At the HSE06 level, substitutional Pt on the Ti site in rutile TiO₂ [P4₂/mnm] (charge +2, spin 1, about C1 symmetry, nucleus: O with 3 Ti at 1.92 to 1.99 Å, 2.77 Å from the atom with the most spin, mean of 2 alike) (remark: the sign means little, as η is near 1) shows a C_Q(¹⁷O) of 1.45 MHz and a η_Q of 0.95.
At the r2SCAN level, an O atom (bonded to 1 In and 3 Zn; 3.83 Å from the defect) at interstitial H (charge -1; as a hydroxyl; nearest metals Zn at 2.5 Å, Zn at 2.6 Å, Ga at 2.7 Å, In at 2.9 Å and Zn at 3.0 Å) in amorphous In-Ga-Zn oxide (In:Ga:Zn = 1:1:2) (remark: such values missed their lab check; a learned potential made the glass; metals trap two of the electrons, and in HSE06 such forms are almost never as stable as charge +1; includes a lasting rearrangement of the glass) shows a nuclear quadrupole coupling constant C_Q of ¹⁷O of 2.34 MHz and an asymmetry parameter η of the electric field gradient tensor of 0.49.
At the optB86b-vdW on r2SCAN geometries level, substitutional Y on the Al site in CuAl₂ intermetallic [I4/mcm] (remark: not checked against measurements) shows a defect formation energy of dissolved Y, chemical potentials fixed by bulk Y and bulk Al of -0.69 eV.
According to LAK with a full core hole on r2SCAN geometries, an O atom (neighbours Zn at 1.99 Å (which has 4 O), In at 2.09 Å (6 O), In at 2.11 Å (4 O), In at 2.22 Å (6 O); 3.51 Å from the defect) at an O vacancy (charge 0; the missing O was bonded to 3 In; nearest metals In at 1.7 Å, In at 2.1 Å, In at 3.4 Å, In at 3.6 Å and In at 3.8 Å) in amorphous In-Zn oxide (In:Zn = 2:1) (remark: such values missed their lab check; a learned potential made the glass; it may ionize in a larger cell) has an O K-edge absorption onset shift relative to the same atom without the defect of 0.23 eV and a shift in the center of gravity of the O K-edge absorption relative to the same atom without the defect of -0.09 eV.
According to ωB97M-V/SMD//B3LYP-D4 with no outer waters, [Y(C₂H₇O₇P₂)(H₂O)₆]2+ (solvent: water) (square antiprismatic, singlet, ligand bound by 2 phosphoryl O, protonated at alcohol O and phosphoryl O ×3; ligand, in any protonation state: 1-hydroxyethane-1,1-diphosphonate) has a minimum WBI(Y–O_phosphoryl, ligand) of 0.37, a max Y–O(phosphoryl, ligand) WBI of 0.44, a min. Y–O(aqua) Wiberg bond order (WBO) of 0.29 and a largest Y–O(water) Wiberg bond index of 0.31.
According to r2SCAN on r2SCAN+rVV10 geometries, a Cl atom (bonded to In, and to Al of the surface; one of 3 alike) of intact adsorbed InCl3 on clean (0001)-oriented α-Al₂O₃ surface (coverage 0.73 per nm²) has a net Bader charge of the chlorine atom in the ground state of -0.69 e, a Bader charge on Cl in the core-hole state, including the charge of the hole of 0.04 e and a gain in QTAIM electron population of the adsorbate due to the core hole (exaggerates the charge transfer) of 0.21.
At the HSE06 on r2SCAN geometries level, a Ga atom (bonded to 5 O; 3.75 Å from the defect) at interstitial H (charge +1; as a hydroxyl; nearest metals Ga at 2.3 Å, Zn at 2.3 Å, Ga at 2.4 Å, Ga at 2.5 Å and In at 2.8 Å) in In-Ga-Zn oxide (amorphous, 1:4:1 metal atomic ratio) (remark: such values missed their lab check; a learned potential made the glass) shows a ⁷¹Ga quadrupolar coupling constant C_Q of 13.6 MHz.
At the r2SCAN+rVV10 level, Pd_6 supported on non-terminated Si(100) with a p(2×2) buckled-dimer structure (lowest heaped or upright form) shows a minimum Pd-Pd interatomic distance in the cluster of 2.68 Å, a min. distance to a surface silicon atom of 2.26 Å, an overall charge state of the cluster from Bader charge analysis of -2.68 e, a Hirshfeld-partitioned net spin moment on the supported cluster of 0.0 Bohr magnetons and a cluster–support adhesion energy, E_adh (gas-phase cluster fixed in the adsorbed geometry as reference, positive for binding) of 17.86 eV.
According to r2SCAN ΔSCF on r2SCAN+rVV10 geometries, an F atom (bonded to Mo; one of 5 alike) of intact adsorbed MoF6 on Si₃N₄(0001) (β phase, OH: 6.0 nm⁻², NH: 6.0 nm⁻²) (coverage 0.67 per nm²) (remark: not checked against measurements; the surface is metastable, as it has a lower form; a bond of the surface opens; less sure, as electrons probably drifted into a level that the hole pulls down) has a F 1s core-electron binding energy shift (ΔCEBE) relative to F bound to Mo in an isolated MoF₆ molecule of -3.05 eV and a F 1s core-level shift minus its initial-state part, relative to F bonded to Mo in gas-phase MoF₆ of -1.35 eV.
At the PW6B95-D3(BJ)//ωB97X-D3(BJ) level, the reactant-side complex (gas-phase protolysis, InF₃ + CH₃CH₂OH → In(CH₃CH₂O)F₂ + HF) (singlet) (remark: not checked against measurements) shows a H_rel (298 K, separated reactants as zero) of -110.6 kJ mol⁻¹.
At the DD-r2SCAN level, substitutional S on the O site complexed with substitutional Zr on the Si site in α-quartz SiO₂ (net spin 0 μB at charge +2 and 1 μB at charge +1, in a metastable form at charge +1) (remark: it has rearranged away from the named sites; a lower electronic state was found; such values missed their lab check) shows a Franck–Condon energy E_FC in final charge state +2, from the ground-state geometry of initial charge state +1 of 3.30 eV and a Franck–Condon energy E_FC in final charge state +1, from the ground-state geometry of initial charge state +2 of 4.02 eV.
At the RPBE//rev-vdW-DF2 level, the surface reaction N₂O* → N₂* + O* on the (111) face of rhodium at an initial methylcyclopentadienyl (MeCp) coverage of 1.9 nm⁻² (1.57 nm² cell) (remark: not checked against measurements) shows a reaction energy relative to isolated adsorbed species, without coadsorbate interactions of -2.50 eV.